DFT results

Within hybrid DFT (HSE06), the (110) face of tetragonal MgSc2Mn [No. 123] (6.7-Å-thick slab) is found to have an electronic density of states near the Fermi level (within about 0.2 eV) of 0.516 states/eV per atom, a DOS spin polarization near EF of -5.02 % and a maximum spin magnetic moment on a single atom of 3.815 μB.